Formula & Space group & System & Method & Remark & Result \\
\hline
monoclinic ordered In$_{0.375}$Ga$_{0.625}$Sb & Pm & under uniaxial strain of +0.5% in the [001] direction & PBE & - & volume 33 Å3/atom \\
triclinic AlAs$_2$Li$_3$Mo$_2$O$_{14}$ & P$\bar{1}$ & ε = +2.4% along [001], all other strain components zero & PBE0@PBE & - & calculated direct band gap 5.424 eV \\
orthorhombic AlCHf$_2$ & Imm2 & - & MACE-MPA-0 (machine-learned potential) & - & B$_0$ 130 GPa \\
trigonal ordered Hg$_{0.25}$Cd$_{0.75}$S$_{0.75}$Se$_{0.25}$ & P3m1 & - & PBE & doubtful: the gap is so narrow that the bands may be inverted & reciprocal of the direction-averaged inverse hole effective mass 0.138 mₑ \\
tetragonal ordered CeSn$_{0.5}$Si$_{0.5}$O$_4$ & I$\bar{4}$m2 & (110) biaxial strain, ε = +1% & PBE & - & perpendicular strain ε$_⊥$ along the (110) normal -1.362 % \\
orthorhombic GaHgInS$_4$ & Aem2 & - & PBEsol & - & volume 23 Å3/atom \\
tetragonal ordered Sn$_{0.25}$Si$_{0.75}$Se$_2$ & P$\bar{4}$ & - & PET-MAD-S 1.6 (machine-learned potential) & without LO-TO splitting & ω$_{max}$(Γ) 462 cm^-1 \\
TlAsGe2N4 & I-4 & at 2 GPa & LDA & doubtful: the average over energy may be far from the value at the Fermi level itself, and can even change the other way & D(E) averaged from about 0.2 eV below to about 0.2 eV above E$_F$ 0.687 states/eV per atom \\
trigonal C$_2$MoSi & P3m1 & - & optB86b-vdW & - & D(E) averaged from about 0.4 eV below to about 0.4 eV above E$_F$ 0.431 states/eV per atom \\
BaSrZr2O6 & R3m & - & PBE & doubtful & reciprocal of the direction-averaged inverse hole effective mass 1.252 mₑ \\
monoclinic LaO$_8$Ta$_2$Y & P2 & (010) biaxial strain, ε = +1% & PBEsol & - & largest Ta–ligand distance in the first coordination shell 2.210 Å; perpendicular strain ε$_⊥$ along the (010) normal -1.007 % \\
tetragonal Ge$_3$Si$_2$Sn & I$\bar{4}$m2 & - & PBEsol & - & lowest zone-centre optic mode frequency (negative when imaginary) 60.29 cm^-1 \\
monoclinic GeN$_2$OSi & Cm & +3% biaxial strain in (001), no Poisson relaxation & LDA & - & strain energy per atom 21.84 meV atom⁻¹; mean in-plane stress (negative in compression) 9.343 GPa \\
BaMnWHfO₆ & F-43m & - & PBEsol & - & volume 12 Å3/atom \\
LiZnPS4 & I-4 & -3% biaxial strain in the (001) plane & PBEsol & - & static relative permittivity 8 \\
AlBP2 & P-4m2 & - & HSE06 & - & calculated VBM–CBM gap 1.3 eV \\